Calculated properties

Within r2SCAN+D3(BJ), WMo2VS8 [Imm2] is found to have a volume of 18 A^3/atom.

Within PET-OMat-S (machine-learned potential), FeB-type TiSi [Pnma] (-1.5% biaxial strain in the (001) plane) is found to have a volume of 15 A^3/atom.

orthorhombic Fe₃Co₂Ni [No. 65] (-1.5% uniaxial strain along [100]) was studied in PET-OMat-S (machine-learned potential), where its volume equals 11 A^3/atom.

Within PET-MAD-S 1.6 (machine-learned potential), orthorhombic NbHf₃O₈ [No. 21] (+2.4% uniaxial strain along [100]) is found to have a volume of 14 A^3/atom.